| Compound | Space group | Case | Functional | Remark | Work function [eV] |
|---|---|---|---|---|---|
| K4PdAs2 | R-3m | (11-20) surface, 8.3 Å film | v2-sregTM | - | 2.81 |
| (110) V3AsN surface | Cmcm, No. 63 | film thickness 11.7 Å | HSE06 hybrid DFT | - | 3.85 |
| (101) Mn2FeAl3 surface | P4/mmm, No. 123 | film thickness 10.8 Å | DFT (PBEsol) | - | 4.19 |
| Nb4VRu | P4/mmm | (110) surface, 11.2 Å film | DFT (PBEsol) | - | 4.43 |
| RuAgO4 | P-1 | (010) surface, 9.6 Å film | DFT (PBEsol) | - | 5.51 |
| MoIr2 | - | slab model of the (001) surface, approximately 11 Å in thickness, {0001}-oriented in the parent hexagonal frame, rhodium in place of the outermost iridium | TM | - | 4.87 |
| Nb2VAu | P4/mmm | (110) surface, 11.4 Å film | DFT-LDA | - | 4.68 |
| NbWS3Se | - | neutral antisite S on the Se sublattice in a sheet, cell size N_atoms = 36 | DFT (PBEsol) | doubtful | 5.87 |
| (10-10) Ba2SrAu6 surface | P6/mmm, No. 191 | film thickness 14.3 Å | r2SCAN+SOC | - | 3.20 |
| (101) Nb2Co surface | I4/mcm, No. 140 | film thickness 9.6 Å | MS-B86bl | - | 3.91 |
| Co8Si | I4/mmm | (110) surface, 20.8 Å film | r2SCAN meta-GGA | - | 4.39 |
| (001) orthorhombic SrNbO3 surface | - | film thickness 8.5 Å | DFT (PBEsol) | - | 2.91 |